Ga$_{2}$RhRu (P4/mmm), neutral Rh-on-Ga antisite, 32-atom simulation cell, with respect to the elemental phases / r²SCAN / E$_{f}$ 1.9 eV
AlSc$_{2}$YC (P4/mmm), neutral Al self-interstitial, 30-atom simulation cell, with respect to the elemental phases / PET-OMAD-S (machine-learned potential) / E$_{f}$ 1.1 eV
Cu$_{9}$Ag$_{2}$Ca (C2/m), neutral Cu-site vacancy (site 2 of 3), 36-atom simulation cell, with respect to the elemental phases / PET-MAD-S 1.6 (machine-learned potential) / E$_{f}$ 0.7 eV
AgCa$_{2}$ (Pnma), neutral Ca-on-Ag antisite, Ca-rich environment, 24 atoms per supercell / PBEsol / E$_{f}$ 1.0 eV
Al$_{2}$Te$_{3}$ (I4$_{1}$md), neutral Te-site vacancy (3-fold site), Te-rich environment, 40 atoms per supercell / PBEsol / E$_{f}$ 2.3 eV
Pd$_{3}$IrNb$_{4}$Si$_{4}$ (Pm), neutral interstitial C, 24-atom simulation cell, with respect to the elemental phases / r2SCAN+SOC (remark: doubtful: it includes the strain energy of another functional's geometry) / E$_{f}$ 2.0 eV
Zr4NiGe (I422), neutral C interstitial, 24-atom cell, from the pure elements / TM (remark: doubtful: it includes the strain energy of another functional's geometry) / E$_{f}$ -0.4 eV
Nb3Cr (Fm-3m), neutral Nb vacancy (next to 4 Cr and 4 Nb), 32-atom cell, Nb-rich / HSE06 (remark: doubtful: it includes the strain energy of another functional's geometry) / E$_{f}$ 3.0 eV